Calculated properties

Calculations on Ni(Me-amd) adsorbed on Ni(111) (Me-amd: N,N'-dimethylacetamidinate) with optB88-vdW//rev-vdW-DF2 (remark: the same calculation in rev-vdW-DF2 missed its lab check) yield a ΔE_form (ref. Ni(s), CH4(g), NH3(g), H2(g)) of 3.94 eV.

With PBEsol ΔSCF on r²SCAN+rVV10 geometries, we obtain for a surface Ga atom (bonded to 3 O, and to C of the adsorbate; 1.9 Å below the adsorbate-free surface's top heavy atom) beside reacted AlMe3 (split into C2H6Al (on O) and CH3 (on Ga)) on non-crystalline InGaZnO4 carrying 6.9 OH per nm² of surface (adsorption density 0.86 nm⁻²) (remark: its lab check passed, but had no case like this; one small patch, and a learned potential made the glass; the surface is metastable, as it has a lower form; its calibration, in a metal, may not carry over; other products may be lower) a Ga 2p3/2 BE (vs. E_vac of the adsorbate-free surface, one-point calibration to experiment) of 1121.44 eV.

Calculations on the aqueous conversion of [WO2(H3SiO4)2(H2O)2] (distorted octahedral, singlet, ligand bound by 2 O, protonated at O ×6) to [WO(H3SiO4)2(OH)2(H2O)] (octahedral, singlet, ligand bound by 2 O, protonated at O ×6) (balanced by liquid water; ligand, in any protonation state: silicate) with LC-ωPBE-D3(BJ)/SMD//B3LYP-D4 with no outer waters (remark: not checked against measurements) yield a standard Gibbs free energy change at 25 °C of -0.1 kJ mol⁻¹.

With transition-state theory on HSE06-D3(BJ)//r²SCAN+rVV10 with a ωB97M-V cluster correction, we obtain for the etch step (*O)(*Si)(*SiCl)SiCl + Cl2(g) → (*O)(*Si)SiCl2 + *SiCl2 (Cl2 breaking the Si-Si dimer bond; O inserted in one of its back bonds) on Cl-terminated Si(100)-(2×1) (one Cl per dimer atom) (cell area 1.18 nm²) (remark: r2SCAN+rVV10 missed its lab check on barriers; a lower path may exist) a decadic logarithm of the barrier-crossing frequency per vacant site in s⁻¹ from the gas at 1 Torr and 25 °C of -12.3, a decadic logarithm of the barrier-crossing frequency per vacant site in s⁻¹ from the gas at 1 Torr and 250 °C of -5.9, a decadic logarithm of the barrier-crossing frequency per vacant site in s⁻¹ from the gas at 1 Torr and 600 °C of -2.4, a common logarithm of the rate coefficient in s⁻¹ for crossing the barrier from the adsorbed state at 25 °C of -5.1 and a common logarithm of the rate coefficient in s⁻¹ for crossing the barrier from the adsorbed state at 250 °C of 2.2.